DFT results

PBE gives Sb substituting for Si in Ta2SiGe in Imm2 (1 in 8) a substitution energy of 1.35 eV.
PBEsol predicts that sulfur at the selenium position in CdHg2SeTe2 in No. 156 (substitution level 1/4) has a substitution energy of 0.17 eV.